Simulation summary

Compound, Space group, System, Theory, Remark, Migration energy Em [eV]
Al, Fm-3m, "jump of one solute In atom into a neighboring Al vacancy, 2.83 Å jump with fractional vector 0, 0.5, 0.5", RPBE, not checked against measurements, 0.24
hexagonal Ru, P63/mmc, "Mo solute–vacancy exchange jump into a neighboring Ru site, 2.64 Å jump with fractional vector 0.33, 0.67, 0.5", GGA-PBEsol, not checked against measurements, 1.67